First-principles data

Mn2CoNi (space group Cmmm) by PET-OMat-S (machine-learned potential) → mean atomic volume 10.6 Å³ per atom
CuAgC4N6 (space group Amm2), 2 + 2 superlattice by rev-vdW-DF2 (remark: doubtful: it relaxed to a cell whose proportions differ from the given one's by over 8%) → harmonic mean of the directional hole effective masses 3.327 m0
rhombohedral Hf2InN (space group R-3m) by r²SCAN → enthalpy of formation -1.14 eV atom⁻¹
tetragonal HfZrTa2Ge2 (space group I4mm) by r²SCAN → enthalpy of formation -0.67 eV atom⁻¹
trigonal PdCuIn2Bi (space group P3m1) by r²SCAN → density of electronic states g(E) within roughly 0.4 eV on either side of the Fermi level 0.375 states/eV per atom
TaNbCSe2, sheet, two layers, turned 180°, Se over Nb by v2-sregTM → calculated energy band gap 0.00 eV
monoclinic SrNiPtGe (space group P2/m), superlattice period 1 + 1 by TPSS → density of electronic states g(E) within roughly 0.4 eV on either side of the Fermi level 0.514 states/eV per atom
rutile SnO2 (space group P42/mnm) by GGA-PBEsol (remark: doubtful: two programs disagree under PBEsol) → calculated energy band gap 0.88 eV [lab value: band gap 3.5 eV (rutile)]